Computed values

Crystal; Symmetry; Method; Average volume per atom [Å3/atom]
FePtNi2; F222; HISS; 13
KLiRbIrH6; #216; PET-OMat-S+D3(BJ) (machine-learned potential); 14